First-principles data

1. gas-phase bond cleavage in RuO2Br2⁻ yielding RuOBr2 + O⁻: ωB97M-V//ωB97X-D3(BJ) (remark: not checked against measurements; unsure, as CCSD(T) disagrees; a ground state's spin is unsure) ΔE of dissociation at 0 K 5.65 eV